DFT results

crystal	system	theory	remark	minimum Cu-Al distance [Å]	minimum Cu-Sc distance [Å]	Bader partial charge on the Cu solute [e]	dilation normal to the GB plane relative to the clean GB [Å]
copper substituting for Sc at the Σ3 (112)[1-10] symmetric tilt grain boundary in L1₂ Al3Sc	boundary loaded with 1.22 solute atoms per nm²	DFT-r2SCAN	the solute changed the boundary's structure	2.63	2.92	-0.85	-0.02